Relaxed structures from a DFT study of Ru(Me-amd)2(CO)2 adsorbed on Ru(0001) precovered with 1.3 Me-amd per nm²

They can include metastable forms and reference structures, such as a clean host or a free molecule. Learned potentials proposed many of the starting structures, and made any amorphous part.

A slab (C18H36N8O2Ru101), relaxed in rev-vdW-DF2 with the first 50 atoms held:
165
Lattice="13.5531 0 0 -6.7765 11.7373 0 0 0 25" pbc="T T F"
Ru 0 1.565 6
Ru 2.711 1.565 6
Ru 5.421 1.565 6
Ru 8.132 1.565 6
Ru 10.842 1.565 6
Ru -1.355 3.912 6
Ru 1.355 3.912 6
Ru 4.066 3.912 6
Ru 6.777 3.912 6
Ru 9.487 3.912 6
Ru -2.711 6.26 6
Ru 0 6.26 6
Ru 2.711 6.26 6
Ru 5.421 6.26 6
Ru 8.132 6.26 6
Ru -4.066 8.607 6
Ru -1.355 8.607 6
Ru 1.355 8.607 6
Ru 4.066 8.607 6
Ru 6.776 8.607 6
Ru -5.421 10.955 6
Ru -2.711 10.955 6
Ru 0 10.955 6
Ru 2.711 10.955 6
Ru 5.421 10.955 6
Ru 1.355 0.782 8.138
Ru 4.066 0.782 8.138
Ru 6.777 0.782 8.138
Ru 9.487 0.782 8.138
Ru 12.198 0.782 8.138
Ru 0 3.13 8.138
Ru 2.711 3.13 8.138
Ru 5.421 3.13 8.138
Ru 8.132 3.13 8.138
Ru 10.843 3.13 8.138
Ru -1.355 5.477 8.138
Ru 1.355 5.477 8.138
Ru 4.066 5.477 8.138
Ru 6.777 5.477 8.138
Ru 9.487 5.477 8.138
Ru -2.711 7.825 8.138
Ru 0 7.825 8.138
Ru 2.711 7.825 8.138
Ru 5.421 7.825 8.138
Ru 8.132 7.825 8.138
Ru -4.066 10.172 8.138
Ru -1.355 10.172 8.138
Ru 1.355 10.172 8.138
Ru 4.066 10.172 8.138
Ru 6.777 10.172 8.138
Ru -4.05 8.611 10.248
Ru -0.005 1.571 10.26
Ru 2.712 1.568 10.276
Ru 5.42 1.562 10.272
Ru 8.135 1.559 10.276
Ru 10.835 1.561 10.28
Ru -1.364 3.915 10.267
Ru 1.352 3.913 10.275
Ru 4.057 3.907 10.28
Ru 6.775 3.903 10.264
Ru 9.485 3.925 10.275
Ru -2.718 6.263 10.272
Ru -0.001 6.262 10.27
Ru 2.697 6.26 10.282
Ru 5.439 6.276 10.281
Ru 8.127 6.257 10.257
Ru -1.351 8.606 10.277
Ru 1.359 8.608 10.273
Ru 4.092 8.592 10.318
Ru 6.774 8.592 10.268
Ru -5.426 10.961 10.267
Ru -2.707 10.956 10.273
Ru -0.001 10.957 10.26
Ru 2.709 10.96 10.279
Ru 5.41 10.963 10.277
Ru 1.364 0.772 12.301
Ru 4.08 0.755 12.33
Ru 6.75 0.783 12.33
Ru -0.045 3.144 12.307
Ru 5.443 3.088 12.319
Ru 8.106 3.125 12.317
Ru 10.848 3.167 12.313
Ru -1.376 5.477 12.32
Ru 4.03 5.462 12.346
Ru -0.011 7.848 12.33
Ru -2.7 7.852 12.326
Ru 2.694 7.864 12.334
Ru 1.346 10.144 12.325
Ru 4.029 10.135 12.335
Ru -4.022 10.192 12.316
Ru -1.353 10.168 12.343
Ru 6.776 10.232 12.337
Ru 9.488 0.774 12.405
Ru 12.172 0.816 12.389
Ru 2.689 3.121 12.388
Ru 6.777 5.416 12.395
Ru 1.325 5.456 12.403
Ru 9.468 5.51 12.431
Ru 8.189 7.842 12.372
Ru 5.412 7.832 12.548
C 6.994 8.678 13.838
C 5.383 6.109 13.895
O 7.008 9.794 14.447
N 9.679 0.725 14.482
N 12.001 0.875 14.462
N 2.437 3.183 14.455
N 1.421 5.282 14.482
O 4.39 5.588 14.482
N 9.035 5.62 14.544
H 7.657 0.188 14.632
H 0.527 0.672 14.601
H 3.102 1.196 14.6
H 0.454 7.137 14.62
H 8.416 3.612 14.74
Ru 7.121 6.825 14.708
H 10.156 3.876 15.037
C 10.844 0.866 15.131
C 1.97 4.247 15.125
H -1.912 5.679 15.126
C -0.317 1.013 15.225
C 3.004 2.088 15.242
C 9.147 4.303 15.197
C 8.471 0.538 15.287
C 1.051 6.462 15.257
C 9.715 6.598 15.306
H 4.348 8.813 15.447
H -0.122 2.068 15.498
H 6.199 3.701 15.479
H -1.866 7.405 15.547
H 4.015 2.336 15.613
H 1.946 7.03 15.578
H -4.027 9.518 15.576
C -2.407 6.464 15.719
N 8.894 7.529 15.662
H 8.128 1.478 15.759
H 13.246 0.386 16.132
H 2.367 1.802 16.098
H 0.432 6.22 16.137
H 1.832 11.508 16.069
N 5.918 7.632 16.195
H 8.944 4.382 16.28
C -4.291 8.753 16.331
C 5.043 8.773 16.31
H 5.62 9.709 16.298
N 6.576 5.559 16.369
C 6.276 4.148 16.489
C 10.857 1.048 16.634
C 2.063 4.239 16.636
H -2.337 6.21 16.793
H 11.621 1.78 16.925
C 5.769 6.496 16.872
H -5.155 9.122 16.898
H 9.89 1.403 17.005
H 7.065 3.602 17.034
H 3.043 3.869 16.959
H 5.317 3.964 16.996
H -3.436 8.611 17.01
H 1.3 3.569 17.068
H 1.918 5.232 17.066
H 11.091 0.103 17.153
H 4.449 8.722 17.236
H 3.783 6.352 17.693
C 4.83 6.323 18.029
H 5.009 5.373 18.544
H 4.971 7.137 18.755

A slab (C18H36N8O2Ru101), relaxed in rev-vdW-DF2 with the first 50 atoms held:
165
Lattice="13.5531 0 0 -6.7765 11.7373 0 0 0 25" pbc="T T F"
Ru 0 1.565 6
Ru 2.711 1.565 6
Ru 5.421 1.565 6
Ru 8.132 1.565 6
Ru 10.842 1.565 6
Ru -1.355 3.912 6
Ru 1.355 3.912 6
Ru 4.066 3.912 6
Ru 6.777 3.912 6
Ru 9.487 3.912 6
Ru -2.711 6.26 6
Ru 0 6.26 6
Ru 2.711 6.26 6
Ru 5.421 6.26 6
Ru 8.132 6.26 6
Ru -4.066 8.607 6
Ru -1.355 8.607 6
Ru 1.355 8.607 6
Ru 4.066 8.607 6
Ru 6.776 8.607 6
Ru -5.421 10.955 6
Ru -2.711 10.955 6
Ru 0 10.955 6
Ru 2.711 10.955 6
Ru 5.421 10.955 6
Ru 1.355 0.782 8.138
Ru 4.066 0.782 8.138
Ru 6.777 0.782 8.138
Ru 9.487 0.782 8.138
Ru 12.198 0.782 8.138
Ru 0 3.13 8.138
Ru 2.711 3.13 8.138
Ru 5.421 3.13 8.138
Ru 8.132 3.13 8.138
Ru 10.843 3.13 8.138
Ru -1.355 5.477 8.138
Ru 1.355 5.477 8.138
Ru 4.066 5.477 8.138
Ru 6.777 5.477 8.138
Ru 9.487 5.477 8.138
Ru -2.711 7.825 8.138
Ru 0 7.825 8.138
Ru 2.711 7.825 8.138
Ru 5.421 7.825 8.138
Ru 8.132 7.825 8.138
Ru -4.066 10.172 8.138
Ru -1.355 10.172 8.138
Ru 1.355 10.172 8.138
Ru 4.066 10.172 8.138
Ru 6.777 10.172 8.138
Ru -0.002 1.573 10.264
Ru 2.703 1.55 10.265
Ru 5.425 1.562 10.263
Ru 8.14 1.562 10.267
Ru 10.842 1.571 10.27
Ru -1.362 3.915 10.268
Ru 1.336 3.92 10.28
Ru 4.075 3.918 10.276
Ru 6.771 3.898 10.27
Ru 9.486 3.928 10.285
Ru -2.723 6.261 10.275
Ru 0.002 6.257 10.274
Ru 2.699 6.262 10.285
Ru 5.434 6.275 10.284
Ru 8.125 6.255 10.26
Ru -4.055 8.615 10.251
Ru -1.351 8.608 10.278
Ru 1.364 8.608 10.269
Ru 4.09 8.59 10.312
Ru 6.77 8.594 10.265
Ru -5.422 10.963 10.269
Ru -2.709 10.957 10.267
Ru -0.001 10.956 10.261
Ru 2.711 10.951 10.262
Ru 5.411 10.961 10.276
Ru 1.367 0.762 12.309
Ru 9.52 0.777 12.323
Ru 12.171 0.797 12.318
Ru 2.688 3.117 12.277
Ru 8.15 3.123 12.32
Ru 10.824 3.123 12.322
Ru -1.397 5.509 12.315
Ru -2.702 7.85 12.324
Ru -0.019 7.857 12.323
Ru 2.696 7.863 12.338
Ru -1.358 10.14 12.327
Ru 1.369 10.146 12.32
Ru -4.03 10.206 12.325
Ru 4.028 10.192 12.344
Ru 6.773 10.248 12.346
Ru 4.063 0.8 12.369
Ru 6.809 0.776 12.383
Ru -0.014 3.134 12.409
Ru 5.412 3.053 12.369
Ru 6.774 5.416 12.396
Ru 1.302 5.477 12.401
Ru 4.02 5.461 12.361
Ru 9.46 5.513 12.432
Ru 8.184 7.844 12.372
Ru 5.416 7.831 12.554
C 6.976 8.676 13.84
C 5.393 6.071 13.904
N 4.631 1.94 14.183
H 3.047 3.368 14.284
N 6.632 0.801 14.465
N 0.103 3.248 14.492
N 1.095 5.357 14.48
O 4.412 5.524 14.496
N 9.043 5.628 14.545
O 7 9.788 14.454
H 1.546 7.401 14.616
H 12.468 1.527 14.655
Ru 7.119 6.825 14.716
H 8.431 3.618 14.777
H 8.613 0.309 14.885
C 3.498 2.545 14.896
C 5.481 1.186 14.97
H 10.17 3.886 15.041
H 2.711 1.817 15.146
C 0.657 4.277 15.144
H -1.905 5.669 15.134
C 9.166 4.318 15.212
C 7.613 0.135 15.313
C -0.4 2.124 15.279
C 1.526 6.512 15.271
C 9.728 6.617 15.289
H 0.678 10.777 15.325
H 4.333 8.774 15.352
H -1.833 7.413 15.456
H -4.003 9.531 15.522
H 0.409 1.443 15.609
H 6.287 3.697 15.584
N 8.908 7.548 15.645
H 2.548 6.379 15.664
C -2.385 6.489 15.689
H 3.826 3.083 15.803
H 0.83 6.736 16.099
H -0.976 2.454 16.162
N 5.887 7.636 16.188
H 7.603 0.524 16.345
H 8.984 4.412 16.297
C -4.267 8.781 16.292
C 4.976 8.754 16.255
H 5.522 9.707 16.278
H 3.961 0.585 16.362
C 5.042 0.777 16.353
N 6.608 5.589 16.408
C 6.348 4.177 16.577
C 0.813 4.212 16.65
H -1.226 11.596 16.667
H -2.305 6.295 16.774
C 5.763 6.508 16.88
H -5.127 9.167 16.856
H 0.983 3.181 16.982
H 1.662 4.819 16.984
H -3.409 8.645 16.97
H 5.247 1.558 17.104
H 7.148 3.67 17.144
H 5.392 3.99 17.092
H 4.326 8.683 17.141
H -0.087 4.582 17.17
H 3.798 6.024 17.622
C 4.795 6.292 18.008
H 4.687 7.203 18.609
H 5.141 5.486 18.666

A slab (C18H36N8O2Ru101), relaxed in rev-vdW-DF2 with the first 50 atoms held:
165
Lattice="13.5531 0 0 -6.7765 11.7373 0 0 0 25" pbc="T T F"
Ru 0 1.565 6
Ru 2.711 1.565 6
Ru 5.421 1.565 6
Ru 8.132 1.565 6
Ru 10.842 1.565 6
Ru -1.355 3.912 6
Ru 1.355 3.912 6
Ru 4.066 3.912 6
Ru 6.777 3.912 6
Ru 9.487 3.912 6
Ru -2.711 6.26 6
Ru 0 6.26 6
Ru 2.711 6.26 6
Ru 5.421 6.26 6
Ru 8.132 6.26 6
Ru -4.066 8.607 6
Ru -1.355 8.607 6
Ru 1.355 8.607 6
Ru 4.066 8.607 6
Ru 6.776 8.607 6
Ru -5.421 10.955 6
Ru -2.711 10.955 6
Ru 0 10.955 6
Ru 2.711 10.955 6
Ru 5.421 10.955 6
Ru 1.355 0.782 8.138
Ru 4.066 0.782 8.138
Ru 6.777 0.782 8.138
Ru 9.487 0.782 8.138
Ru 12.198 0.782 8.138
Ru 0 3.13 8.138
Ru 2.711 3.13 8.138
Ru 5.421 3.13 8.138
Ru 8.132 3.13 8.138
Ru 10.843 3.13 8.138
Ru -1.355 5.477 8.138
Ru 1.355 5.477 8.138
Ru 4.066 5.477 8.138
Ru 6.777 5.477 8.138
Ru 9.487 5.477 8.138
Ru -2.711 7.825 8.138
Ru 0 7.825 8.138
Ru 2.711 7.825 8.138
Ru 5.421 7.825 8.138
Ru 8.132 7.825 8.138
Ru -4.066 10.172 8.138
Ru -1.355 10.172 8.138
Ru 1.355 10.172 8.138
Ru 4.066 10.172 8.138
Ru 6.777 10.172 8.138
Ru -0.003 1.568 10.262
Ru 2.715 1.568 10.287
Ru 5.414 1.554 10.28
Ru 8.137 1.558 10.277
Ru 10.837 1.563 10.282
Ru -1.366 3.914 10.27
Ru 1.35 3.912 10.268
Ru 4.054 3.907 10.274
Ru 6.777 3.905 10.263
Ru 9.49 3.925 10.273
Ru -2.719 6.266 10.267
Ru -0.003 6.264 10.277
Ru 2.7 6.262 10.268
Ru 5.434 6.275 10.275
Ru 8.129 6.256 10.257
Ru -4.054 8.611 10.255
Ru -1.353 8.608 10.277
Ru 1.359 8.609 10.278
Ru 4.091 8.594 10.313
Ru 6.771 8.588 10.272
Ru -5.425 10.962 10.266
Ru -2.707 10.961 10.273
Ru -0.002 10.956 10.255
Ru 2.71 10.957 10.279
Ru 5.41 10.962 10.281
Ru 1.337 0.776 12.302
Ru 6.776 0.789 12.321
Ru 5.467 3.109 12.312
Ru 8.109 3.125 12.311
Ru -0.03 3.16 12.31
Ru 10.857 3.169 12.317
Ru -1.356 5.483 12.329
Ru 1.295 5.494 12.326
Ru 3.999 5.455 12.339
Ru -2.7 7.849 12.327
Ru 0.007 7.833 12.344
Ru 2.674 7.848 12.344
Ru -1.347 10.149 12.332
Ru 1.346 10.143 12.327
Ru 4.029 10.132 12.335
Ru -4.037 10.172 12.31
Ru 6.775 10.222 12.345
Ru 4.059 0.787 12.41
Ru 9.49 0.773 12.402
Ru 12.177 0.81 12.394
Ru 2.695 3.108 12.391
Ru 6.772 5.416 12.391
Ru 9.468 5.505 12.427
Ru 8.191 7.841 12.383
Ru 5.408 7.828 12.548
C 5.357 6.112 13.861
C 7.017 8.654 13.861
N 9.678 0.725 14.482
N 12.004 0.834 14.472
N 3.924 0.96 14.488
N 2.683 2.932 14.464
O 4.364 5.595 14.459
N 9.029 5.59 14.532
O 7.02 9.772 14.465
H 7.63 0.303 14.594
H 0.541 0.712 14.599
H 1.952 4.895 14.61
H 8.391 3.582 14.687
Ru 7.107 6.787 14.711
H -1.488 11.119 14.68
C 10.843 0.815 15.138
C 3.211 1.898 15.13
H 10.12 3.833 15.053
C 2.01 3.982 15.226
C 9.109 4.266 15.178
H -1.933 5.62 15.159
C 8.461 0.552 15.275
C -0.322 0.916 15.257
H 6.184 3.64 15.291
C 9.695 6.543 15.345
C -2.197 11.681 15.308
H 0.974 3.705 15.495
H -1.872 7.343 15.56
H 4.084 8.492 15.582
H -0.18 1.923 15.689
C -2.422 6.41 15.749
N 8.85 7.432 15.741
H -2.915 10.949 15.719
H 8.174 1.471 15.818
H -4.696 9.492 15.984
H 5.434 9.572 16.001
H 1.771 11.455 15.995
H 13.265 0.164 16.064
H 5.151 0.39 16.143
H 2.568 4.256 16.137
N 5.869 7.541 16.205
C 6.173 4.038 16.325
H 8.862 4.336 16.253
N 6.497 5.45 16.302
C 4.931 8.639 16.282
C -4.411 8.588 16.547
C 10.861 0.914 16.648
C 2.971 1.737 16.617
H 5.168 3.844 16.727
H 2.746 0.686 16.85
H -2.342 6.167 16.823
C 5.653 6.36 16.788
H -3.349 8.644 16.828
H 6.907 3.458 16.912
H 9.895 1.239 17.047
H 11.623 1.631 16.98
H 2.13 2.345 16.962
H 4.329 11.678 17.106
H 3.859 2.015 17.208
H 3.592 6.069 17.291
H 4.53 8.739 17.305
H 8.522 8.556 17.457
C 4.572 6.114 17.795
H 4.736 5.175 18.337
H 4.532 6.933 18.527

A slab (C18H36N8O2Ru101), relaxed in rev-vdW-DF2 with the first 50 atoms held:
165
Lattice="13.5531 0 0 -6.7765 11.7373 0 0 0 25" pbc="T T F"
Ru 0 1.565 6
Ru 2.711 1.565 6
Ru 5.421 1.565 6
Ru 8.132 1.565 6
Ru 10.842 1.565 6
Ru -1.355 3.912 6
Ru 1.355 3.912 6
Ru 4.066 3.912 6
Ru 6.777 3.912 6
Ru 9.487 3.912 6
Ru -2.711 6.26 6
Ru 0 6.26 6
Ru 2.711 6.26 6
Ru 5.421 6.26 6
Ru 8.132 6.26 6
Ru -4.066 8.607 6
Ru -1.355 8.607 6
Ru 1.355 8.607 6
Ru 4.066 8.607 6
Ru 6.776 8.607 6
Ru -5.421 10.955 6
Ru -2.711 10.955 6
Ru 0 10.955 6
Ru 2.711 10.955 6
Ru 5.421 10.955 6
Ru 1.355 0.782 8.138
Ru 4.066 0.782 8.138
Ru 6.777 0.782 8.138
Ru 9.487 0.782 8.138
Ru 12.198 0.782 8.138
Ru 0 3.13 8.138
Ru 2.711 3.13 8.138
Ru 5.421 3.13 8.138
Ru 8.132 3.13 8.138
Ru 10.843 3.13 8.138
Ru -1.355 5.477 8.138
Ru 1.355 5.477 8.138
Ru 4.066 5.477 8.138
Ru 6.777 5.477 8.138
Ru 9.487 5.477 8.138
Ru -2.711 7.825 8.138
Ru 0 7.825 8.138
Ru 2.711 7.825 8.138
Ru 5.421 7.825 8.138
Ru 8.132 7.825 8.138
Ru -4.066 10.172 8.138
Ru -1.355 10.172 8.138
Ru 1.355 10.172 8.138
Ru 4.066 10.172 8.138
Ru 6.777 10.172 8.138
Ru -0.003 1.553 10.262
Ru 2.708 1.565 10.275
Ru 5.423 1.565 10.262
Ru 8.135 1.561 10.264
Ru 10.841 1.568 10.274
Ru -1.371 3.922 10.267
Ru 1.362 3.906 10.265
Ru 4.053 3.902 10.282
Ru 6.773 3.904 10.258
Ru 9.483 3.926 10.272
Ru -2.72 6.258 10.266
Ru -0.02 6.267 10.27
Ru 2.713 6.266 10.272
Ru 5.435 6.27 10.28
Ru 8.126 6.252 10.259
Ru -4.053 8.608 10.257
Ru -1.347 8.601 10.28
Ru 1.36 8.609 10.271
Ru 4.086 8.59 10.317
Ru 6.769 8.593 10.276
Ru -5.428 10.963 10.282
Ru -2.708 10.952 10.268
Ru -0.002 10.955 10.252
Ru 2.713 10.951 10.266
Ru 5.412 10.955 10.28
Ru 6.789 0.809 12.302
Ru 9.512 0.802 12.32
Ru 12.155 0.793 12.325
Ru -0.062 3.149 12.299
Ru 5.447 3.099 12.317
Ru 8.119 3.101 12.32
Ru 10.839 3.121 12.324
Ru 1.312 5.445 12.29
Ru -1.38 5.479 12.32
Ru -2.707 7.842 12.328
Ru -1.366 10.142 12.313
Ru -4.024 10.16 12.314
Ru 4.066 10.198 12.335
Ru 1.376 0.816 12.374
Ru 4.087 0.759 12.374
Ru 2.686 3.08 12.379
Ru 4.003 5.438 12.36
Ru 6.763 5.414 12.394
Ru 9.465 5.5 12.434
Ru 0.032 7.832 12.388
Ru 2.649 7.833 12.371
Ru 8.192 7.838 12.379
Ru 1.361 10.196 12.391
Ru 6.764 10.244 12.367
Ru 5.416 7.83 12.563
C 5.343 6.127 13.874
C 7.017 8.672 13.857
N 1.962 1.964 14.227
N 1.339 7.744 14.229
H 0.013 2.866 14.329
H 1.031 5.621 14.286
N 3.952 0.789 14.455
O 4.355 5.603 14.487
N 9.039 5.591 14.539
O 7.047 9.779 14.477
N 1.444 10.05 14.479
H -1.189 11.246 14.643
H 8.227 0.392 14.7
H 8.431 3.578 14.747
Ru 7.117 6.793 14.699
C 2.961 1.436 15.022
C 0.861 2.566 14.989
C 1.328 6.468 14.956
C 1.431 8.86 15.035
H 10.15 3.861 15.102
H -1.917 5.63 15.146
C 9.136 4.285 15.219
C 4.988 0.179 15.28
H 6.188 3.644 15.268
C 9.719 6.577 15.291
C 1.623 11.235 15.318
H 2.316 6.216 15.372
H -1.848 7.387 15.384
H 1.17 3.477 15.531
H 4.324 8.704 15.51
H -4.045 9.48 15.558
H 5.673 0.942 15.694
H 0.407 1.845 15.691
H 0.551 6.444 15.741
C -2.389 6.472 15.674
N 8.888 7.49 15.667
H 2.655 11.295 15.706
H -2.211 11.313 16.102
N 5.924 7.541 16.227
H 0.914 11.261 16.163
C 6.182 4.036 16.304
H 8.889 4.385 16.291
N 6.526 5.445 16.285
C -4.294 8.72 16.324
C 5.057 8.688 16.343
H 5.64 9.616 16.269
C 2.892 1.623 16.516
C 1.49 8.687 16.533
H 5.175 3.852 16.709
H 2.647 2.664 16.764
H -2.288 6.328 16.766
C 5.708 6.359 16.806
H 2.119 7.834 16.813
H 6.912 3.445 16.885
H 0.479 8.495 16.933
H -5.152 9.091 16.901
H 2.105 0.988 16.956
H 3.842 1.375 16.998
H -3.428 8.584 16.992
H 1.886 9.577 17.029
H 4.512 8.678 17.3
H 3.708 5.812 17.36
C 4.661 6.082 17.845
H 4.965 5.247 18.489
H 4.485 6.961 18.478

A slab (C18H36N8O2Ru101), relaxed in rev-vdW-DF2 with the first 50 atoms held:
165
Lattice="13.5531 0 0 -6.7765 11.7373 0 0 0 25" pbc="T T F"
Ru 0 1.565 6
Ru 2.711 1.565 6
Ru 5.421 1.565 6
Ru 8.132 1.565 6
Ru 10.842 1.565 6
Ru -1.355 3.912 6
Ru 1.355 3.912 6
Ru 4.066 3.912 6
Ru 6.777 3.912 6
Ru 9.487 3.912 6
Ru -2.711 6.26 6
Ru 0 6.26 6
Ru 2.711 6.26 6
Ru 5.421 6.26 6
Ru 8.132 6.26 6
Ru -4.066 8.607 6
Ru -1.355 8.607 6
Ru 1.355 8.607 6
Ru 4.066 8.607 6
Ru 6.776 8.607 6
Ru -5.421 10.955 6
Ru -2.711 10.955 6
Ru 0 10.955 6
Ru 2.711 10.955 6
Ru 5.421 10.955 6
Ru 1.355 0.782 8.138
Ru 4.066 0.782 8.138
Ru 6.777 0.782 8.138
Ru 9.487 0.782 8.138
Ru 12.198 0.782 8.138
Ru 0 3.13 8.138
Ru 2.711 3.13 8.138
Ru 5.421 3.13 8.138
Ru 8.132 3.13 8.138
Ru 10.843 3.13 8.138
Ru -1.355 5.477 8.138
Ru 1.355 5.477 8.138
Ru 4.066 5.477 8.138
Ru 6.777 5.477 8.138
Ru 9.487 5.477 8.138
Ru -2.711 7.825 8.138
Ru 0 7.825 8.138
Ru 2.711 7.825 8.138
Ru 5.421 7.825 8.138
Ru 8.132 7.825 8.138
Ru -4.066 10.172 8.138
Ru -1.355 10.172 8.138
Ru 1.355 10.172 8.138
Ru 4.066 10.172 8.138
Ru 6.777 10.172 8.138
Ru 0.003 1.574 10.274
Ru 2.711 1.563 10.265
Ru 5.426 1.568 10.283
Ru 8.13 1.56 10.288
Ru 10.838 1.558 10.274
Ru -1.347 3.917 10.285
Ru 1.347 3.911 10.278
Ru 4.069 3.915 10.273
Ru 6.775 3.914 10.27
Ru 9.48 3.913 10.267
Ru -2.706 6.263 10.269
Ru -0.005 6.255 10.278
Ru 2.707 6.256 10.276
Ru 5.433 6.256 10.27
Ru 8.129 6.266 10.28
Ru -4.065 8.607 10.27
Ru -1.357 8.589 10.265
Ru 1.356 8.61 10.279
Ru 4.067 8.612 10.26
Ru 6.78 8.609 10.27
Ru -5.423 10.953 10.285
Ru -2.721 10.963 10.272
Ru 0 10.97 10.274
Ru 2.682 10.951 10.271
Ru 5.421 10.966 10.271
Ru 1.377 0.773 12.325
Ru 4.042 0.795 12.33
Ru 12.221 0.8 12.311
Ru 2.739 3.143 12.322
Ru 5.396 3.14 12.32
Ru 10.806 3.132 12.307
Ru 8.157 3.153 12.317
Ru 9.495 5.45 12.304
Ru 1.401 5.476 12.324
Ru 4.056 5.457 12.313
Ru -2.706 7.827 12.31
Ru 5.41 7.815 12.295
Ru -4.052 10.19 12.327
Ru -1.401 10.181 12.292
Ru 6.788 10.201 12.341
Ru 6.791 0.805 12.418
Ru 9.473 0.799 12.406
Ru 0.008 3.137 12.405
Ru -1.362 5.454 12.418
Ru 6.797 5.492 12.419
Ru 0.016 7.836 12.375
Ru 2.745 7.817 12.368
Ru 8.143 7.829 12.394
Ru 1.301 10.102 12.402
Ru 4.128 10.186 12.39
N 0.517 8.954 14.188
C 4.756 10.149 14.278
H -1.264 10.181 14.304
N 7.013 0.886 14.539
N -0.05 3.284 14.486
N -1.427 5.161 14.491
N 6.886 5.732 14.499
N 8.092 7.724 14.473
N 2.71 8.107 14.475
N 9.368 0.703 14.579
H 1.491 1.869 14.622
H -2.54 6.922 14.643
H -4.679 9.672 14.579
H 4.929 0.645 14.664
H 11.439 1.06 14.682
H 5.525 4.157 14.667
H 4.629 7.319 14.747
Ru 2.785 10.246 14.788
C -0.616 9.523 14.935
O 5.803 10.056 14.883
H 10.435 2.481 15.073
C -0.812 4.165 15.145
C 7.526 6.716 15.146
C 1.528 8.508 15.076
C 8.146 0.964 15.21
C 10.523 1.384 15.201
C 5.754 1.026 15.287
C 0.725 2.322 15.273
C 6.246 4.697 15.304
C -2.29 6.047 15.265
H 3.314 6.244 15.281
C 3.651 7.296 15.256
H -1.274 8.738 15.338
C -4.881 8.818 15.252
H 5.531 2.081 15.508
H 10.303 5.562 15.533
H 0.1 1.497 15.664
H 6.979 3.96 15.681
H -3.918 8.535 15.719
H -0.26 10.179 15.746
H 7.981 9.188 16.025
H 1.257 2.804 16.112
H 5.758 0.454 16.229
H 5.681 5.109 16.159
H -1.807 6.412 16.19
H 0.649 6.899 16.157
H 10.644 1.137 16.269
H 3.793 7.683 16.278
C 1.105 7.882 16.384
C 8.189 1.449 16.64
C -1.012 4.028 16.641
C 3.157 10.304 16.601
H 8.597 2.475 16.656
C 7.613 6.684 16.658
H -2.054 4.239 16.913
H 0.371 8.489 16.923
H -0.772 3.02 16.991
H 7.657 5.654 17.033
H 8.503 7.211 17.017
H 7.2 1.484 17.101
H 6.734 7.171 17.115
H 1.956 7.724 17.053
H -0.378 4.738 17.2
H 8.839 0.826 17.265
O 3.438 10.322 17.74
